DFT results

compound & case & functional & remark & shift of the defect formation energy on -1.5% hydrostatic volume change, q = -2, Fermi level pinned at the valence band maximum [meV] & shift of the defect formation energy on +1.5% hydrostatic volume change, q = -2, Fermi level pinned at the valence band maximum [meV] & E$_{form}$(ε$_{biax}$ = -2%) − E$_{form}$(ε$_{biax}$ = 0), (001) plane, q = -2, E$_F$ = E$_V$ [meV] & E$_{form}$(ε$_{biax}$ = +2%) − E$_{form}$(ε$_{biax}$ = 0), (001) plane, q = -2, E$_F$ = E$_V$ [meV] & strain-induced shift in formation energy for charge state q = -2 with E$_F$ at the valence band maximum, uniaxial stress along [100], ε = -1% [meV] & strain-induced shift in formation energy for charge state q = -2 with E$_F$ at the valence band maximum, uniaxial stress along [100], ε = +1% [meV] \\
\hline
beta-gallia & Li-S pair (Li$_\text{Ga}$–S$_\text{O}$), global-minimum configuration found for each charge state & HSE06 & not checked against measurements & 179 & -182 & 201 & -471 & 1 & -8 \\